DFT results

According to r2SCAN+rVV10, SnF2 (P-3m1, no. 164) has an exfoliation energy (E_exf) of 20.2 meV/Å^2, a per-atom exfoliation energy of 79 meV per atom and an interlayer binding energy without relaxation of the isolated layer of 30.0 meV/Å^2. At the r2SCAN+rVV10 level, Mg2Al2Se5 (P-3m1, no. 164) shows an exfoliation energy (E_exf) of 14.5 meV/Å^2, a per-atom exfoliation energy of 21 meV per atom, a monolayer IP of 5.18 eV, a 1L electron affinity of 3.21 eV and an overall nucleus-to-nucleus thickness of the 2D sheet of 12.70 Å. At the r2SCAN+rVV10 level, Hf3CBi2 (Immm, no. 71) shows an exfoliation energy (E_exf) of 30.4 meV/Å^2, a per-atom exfoliation energy of 73 meV per atom, a density of states D(EF) of the free-standing layer of 0.52 per eV per atom, a monolayer work function of 4.04 eV and an overall nucleus-to-nucleus thickness of the 2D sheet of 6.36 Å. At the r2SCAN+rVV10 level, CrNbSe5 (P21/m) shows an exfoliation energy (E_exf) of 27.4 meV/Å^2, a per-atom exfoliation energy of 72 meV per atom, a density of states D(EF) of the free-standing layer of 0.23 per eV per atom, a monolayer band overlap of 0.37 eV and a monolayer work function of 4.92 eV. According to r2SCAN+rVV10, AuTeSe4 (C2/m) has an exfoliation energy (E_exf) of 21.6 meV/Å^2, a per-atom exfoliation energy of 144 meV per atom, an interlayer binding energy for an energetically more favourable stacking of 23.1 meV/Å^2, a density of states D(EF) of the free-standing layer of 0.32 per eV per atom and a monolayer work function of 4.76 eV. According to r2SCAN+rVV10, Ba2Sc2Si2O (I4/mmm, no. 139) has an exfoliation energy (E_exf) of 38.8 meV/Å^2, a per-atom exfoliation energy of 109 meV per atom, a monolayer IP of 1.93 eV and a 1L electron affinity of 1.88 eV. According to r2SCAN+rVV10, Sc2OCl2 (C2/m) has an exfoliation energy (E_exf) of 14.1 meV/Å^2, a per-atom exfoliation energy of 31 meV per atom, a monolayer IP of 4.60 eV and a 1L electron affinity of 4.24 eV. At the r2SCAN+rVV10 level, BiSbS3 (C2/m, no. 12) shows an exfoliation energy (E_exf) of 20.4 meV/Å^2, a per-atom exfoliation energy of 62 meV per atom, an interlayer binding energy without relaxation of the isolated layer of 35.9 meV/Å^2 and a monolayer IP of 6.06 eV. According to r2SCAN+U+rVV10, VBr2 (P-3m1) has an exfoliation energy (E_exf) of 13.5 meV/Å^2, a per-atom exfoliation energy of 56 meV per atom, a monolayer IP of 5.94 eV and a 1L electron affinity of 2.77 eV. At the r2SCAN+rVV10 level, CaTeO3 (Pca2_1, no. 29) shows an exfoliation energy (E_exf) of 22.6 meV/Å^2, a per-atom exfoliation energy of 59 meV per atom and a monolayer IP of 5.97 eV. At the r2SCAN+rVV10 level, InSbF4 (P21/c) shows an exfoliation energy (E_exf) of 17.2 meV/Å^2, a per-atom exfoliation energy of 70 meV per atom and an interlayer binding energy without relaxation of the isolated layer of 21.4 meV/Å^2. According to r2SCAN+rVV10, RhSeBr (C2/m, no. 12) has an exfoliation energy (E_exf) of 18.1 meV/Å^2, a per-atom exfoliation energy of 70 meV per atom, a monolayer IP of 5.87 eV, a 1L electron affinity of 4.49 eV and an overall nucleus-to-nucleus thickness of the 2D sheet of 2.99 Å. At the r2SCAN+rVV10 level, Nb2PdSe4S2 (C2/m) shows an exfoliation energy (E_exf) of 23.4 meV/Å^2, a per-atom exfoliation energy of 82 meV per atom, a density of states D(EF) of the free-standing layer of 0.18 per eV per atom, a monolayer band overlap of 0.46 eV and a monolayer work function of 5.47 eV. According to r2SCAN+rVV10, LaI2 (I4/mmm, no. 139) has an exfoliation energy (E_exf) of 16.7 meV/Å^2, a per-atom exfoliation energy of 86 meV per atom, a density of states D(EF) of the free-standing layer of 0.38 per eV per atom, a monolayer work function of 3.82 eV and a monolayer total magnetic moment of 0.17 μB per formula unit. According to r2SCAN+rVV10, Ti3NbSe8 (R-3m, no. 166) has an exfoliation energy (E_exf) of 20.3 meV/Å^2, a per-atom exfoliation energy of 73 meV per atom, an interlayer binding energy for an energetically more favourable stacking of 23.0 meV/Å^2, a density of states D(EF) of the free-standing layer of 0.48 per eV per atom and a monolayer work function of 5.33 eV. According to r2SCAN+rVV10, V4CTe5 (C2/m, no. 12) has an exfoliation energy (E_exf) of 29.4 meV/Å^2, a per-atom exfoliation energy of 75 meV per atom, a density of states D(EF) of the free-standing layer of 0.41 per eV per atom, a monolayer work function of 4.46 eV and an overall nucleus-to-nucleus thickness of the 2D sheet of 5.34 Å. At the r2SCAN+rVV10 level, Sr3Cu2O4Br2 (I4/mmm, no. 139) shows an exfoliation energy (E_exf) of 19.7 meV/Å^2, a per-atom exfoliation energy of 28 meV per atom, a monolayer IP of 6.04 eV and a 1L electron affinity of 5.68 eV. At the r2SCAN+rVV10 level, C3H3KO3 (P2_1/c, no. 14) shows an exfoliation energy (E_exf) of 13.9 meV/Å^2, a per-atom exfoliation energy of 16 meV per atom, a monolayer IP of 5.55 eV and a 1L electron affinity of 2.56 eV.